DFT results

CoRu2Sb (Fm-3m, cubic), +2% biaxial strain in the (111) plane | r²SCAN+rVV10 | density of states within about 0.2 eV of the Fermi level: 0.878 states/eV per atom | mean Fermi velocity: 2.628 10⁵ m/s | spin polarisation near the Fermi level: -17.89 % | largest spin moment on one atom: 2.000 μB | orbital moment of the most magnetic element: 0.100 μB | energy relative to the unstrained cell: 14.39 meV/atom
SrMg6Al2 (P4/mmm), +0.75% biaxial strain in the (001) plane | vdW-DF-cx | density of states within about 0.2 eV of the Fermi level: 0.389 states/eV per atom | energy relative to the unstrained cell: 0.428 meV/atom | mean in-plane stress, positive in tension: 0.395 GPa
MgRu4Ti3 (R-3m, rhombohedral) | vdW-DF-C09 | density of states within about 0.2 eV of the Fermi level: 0.667 states/eV per atom
Co4Ir2MoNb (Amm2, orthorhombic) | PBEsol | density of states within about 0.2 eV of the Fermi level: 0.786 states/eV per atom | spin polarisation near the Fermi level: 2.49 % | shear modulus (Hill average): 155.2 GPa | Young's modulus (Hill average): 397.0 GPa | largest spin moment on one atom: 0.230 μB | Poisson's ratio (Hill average): 0.279
Al3Cu3MoNb (Pmm2, orthorhombic), -1.2% uniaxial strain along [001] | OFR2 | density of states within about 0.2 eV of the Fermi level: 0.570 states/eV per atom
ZrAgGe2 (P4/nmm) | SCAN (remark: doubtful) | density of states within about 0.2 eV of the Fermi level: 0.446 states/eV per atom
FeLa2O4 (I4/mmm, tetragonal) | r²SCAN | density of states within about 0.2 eV of the Fermi level: 0.256 states/eV per atom | spin polarisation near the Fermi level: -58.59 % | largest spin moment on one atom: 3.367 μB
O4UY (P4/mmm, tetragonal), +0.8% biaxial strain in the (001) plane | PBEsol (remark: doubtful) | density of states within about 0.2 eV of the Fermi level: 0.819 states/eV per atom | spin polarisation near the Fermi level: 97.49 %
CNi3 (P6322, hexagonal) | AM05 | density of states within about 0.2 eV of the Fermi level: 0.658 states/eV per atom
GdNiO2 (R-3m, rhombohedral) | MGGAC | density of states within about 0.2 eV of the Fermi level: 1.108 states/eV per atom | mean Fermi velocity: 0.881 10⁵ m/s | spin polarisation near the Fermi level: 100 % | largest spin moment on one atom: 6.781 μB
Ag3Cl5 (C2/m, monoclinic), +3% uniaxial strain along [010] | r²SCAN | density of states within about 0.2 eV of the Fermi level: 0.285 states/eV per atom | energy relative to the unstrained cell: 1.174 meV/atom | uniaxial stress, positive in tension: 0.687 GPa
AlIn2P4Y (I4/mmm, tetragonal) | r²SCAN | density of states within about 0.2 eV of the Fermi level: 0.262 states/eV per atom
Au7Cu2 (P-31m, trigonal) | HSE06 | density of states within about 0.2 eV of the Fermi level: 0.220 states/eV per atom
Ta4Si3P (R-3m) | r²SCAN+SOC | density of states within about 0.2 eV of the Fermi level: 0.355 states/eV per atom
Au2Nb2V (I4/mmm, tetragonal) | r²SCAN+SOC | density of states within about 0.2 eV of the Fermi level: 0.740 states/eV per atom
RhSn (Pm-3m, cubic) | PBEsol | density of states within about 0.2 eV of the Fermi level: 0.862 states/eV per atom | mean Fermi velocity: 4.330 10⁵ m/s | energy relative to the P213 structure: 146.6 meV/atom